{"compound": "hexagonal InGaO3", "space_group": "P63/mmc, No. 194", "system": "Si_Ga", "method": "DD-RSH-CAM", "transition level above valence band (+1/0) [eV]": 4.46, "transition level below conduction band (+1/0) [eV]": 0.02}
{"compound": "KLi2AsSe4", "space_group": "I-42m, No. 121", "system": "V_Se", "method": "HSE06 hybrid DFT", "remark": "further charges may be stable", "transition level above valence band (+1/0) [eV]": 0.42, "transition level below conduction band (+1/0) [eV]": 1.38}